With HSE06+D3, we obtain for SbSeS5 (P1) a HSE06 maximum zone-center phonon frequency without the non-analytical term correction of 518 cm^-1, a HSE06 Raman efficiency of the most intense line between 150 and 450 cm⁻¹ of 990.9 10⁻⁹ per cm and steradian, a Raman area ratio A_peak/A_total (strongest peak within 150–450 cm⁻¹ over full spectrum, HSE06) of 7 % and a total Raman dS/dΩ (HSE06, non-LO modes, 150–450 cm⁻¹) of 8391.9 10⁻⁹ per cm and steradian.